[r²SCAN] N3Ta4V2 (space group C2/m): volumetric mass density = 12.89 g/cm³, decomposition energy ΔEd (compound minus competing phases) = 30 meV atom⁻¹, E_coh = 7.19 eV/atom, electronic DOS g(EF) = 0.32 per eV per atom
[r²SCAN] brownmillerite-type Fe2O5Sr2 (space group Ima2): volumetric mass density = 5.02 g/cm³, decomposition energy ΔEd (compound minus competing phases) = -22 meV atom⁻¹, E_coh = 5.40 eV/atom
[r2SCAN+rVV10] RaSrLaI7 (space group C2/m): volumetric mass density = 2.98 g/cm³, decomposition energy ΔEd (compound minus competing phases) = 91 meV atom⁻¹, E_coh = 3.62 eV/atom
[r²SCAN] MgNi4P2 (space group P42/mnm): volumetric mass density = 6.33 g/cm³, decomposition energy ΔEd (compound minus competing phases) = -10 meV atom⁻¹, E_coh = 4.44 eV/atom, electronic DOS g(EF) = 0.46 per eV per atom
[r2SCAN+D4] Ag3Bi2I3Te3 (space group P31m): volumetric mass density = 6.44 g/cm³, decomposition energy ΔEd (compound minus competing phases) = 56 meV atom⁻¹
[r²SCAN] CsPd3SSe3 (space group P3m1): volumetric mass density = 5.18 g/cm³, decomposition energy ΔEd (compound minus competing phases) = 82 meV atom⁻¹, E_coh = 3.53 eV/atom, electronic DOS g(EF) = 0.92 per eV per atom
[PBE] Ca5Ir2N6 (space group I4/mmm): volumetric mass density = 5.44 g/cm³, decomposition energy ΔEd (compound minus competing phases) = 28 meV atom⁻¹, E_coh = 4.89 eV/atom, electronic DOS g(EF) = 0.63 per eV per atom
[r²SCAN] BaFe2O2S2 (space group Pmna): volumetric mass density = 4.11 g/cm³, decomposition energy ΔEd (compound minus competing phases) = -36 meV atom⁻¹, E_coh = 4.99 eV/atom
[r²SCAN] CsCuF6 (space group R-3): volumetric mass density = 3.94 g/cm³, decomposition energy ΔEd (compound minus competing phases) = 23 meV atom⁻¹, E_coh = 2.88 eV/atom
[r2SCAN+rVV10] FeNaSe2 (space group I-42d): volumetric mass density = 3.81 g/cm³, decomposition energy ΔEd (compound minus competing phases) = 32 meV atom⁻¹, E_coh = 3.60 eV/atom
[r²SCAN] AuCl4PdRb (space group Pnma): volumetric mass density = 4.13 g/cm³, decomposition energy ΔEd (compound minus competing phases) = 44 meV atom⁻¹, E_coh = 2.94 eV/atom
[r²SCAN] CuLaO6SrTi (space group F-43m): volumetric mass density = 6.17 g/cm³, E_coh = 5.93 eV/atom